Simulation summary

Au$_{8}$Bi$_{2}$Sb (C2/m) by PBEsol => theoretical band gap 0.00 eV
Sc3S (Cmcm), -1.5% uniaxial strain along [010] by r2SCAN => volume 19.9 Å³ per atom
Bi$_{2}$SbS (R-3m) by HSE06 (remark: doubtful: it includes the strain energy of another functional's geometry) => energy of formation 0.03 eV per atom
silicon diselenide (P6$_{3}$22) by r2SCAN+rVV10 => hole mass (harmonic mean over directions) 0.747 m_e
C$_{2}$Cl$_{4}$N$_{3}$P (Cmcm) by r2SCAN+rVV10 => hole mass (harmonic mean over directions) 1.758 m_e
Ba4AsO6 (R-3c) by MACE-MPA-0 (machine-learned potential) => energy of formation -2.32 eV per atom
WCo$_{2}$Zn (P4/mmm) by WC => elastic Debye temperature 436.2 K
Pb$_{2}$S$_{3}$ (R-3) by rev-vdW-DF2 => volume 27.3 Å³ per atom
GaAl$_{6}$P$_{7}$ (R3m), cell parameters taken from InAl$_{6}$P$_{7}$ by HSE06 => theoretical smallest direct gap 2.947 eV
Ir$_{3}$WO$_{8}$ (Immm) by TM => net moment 0.04 μB per atom
U3Ru2NiAl3 (P-62m) by vdW-DF-cx+SOC => net moment 0.40 μB per atom
AlW$_{4}$ (I4/m) by PET-OMat-S (machine-learned potential) => bulk modulus 250 GPa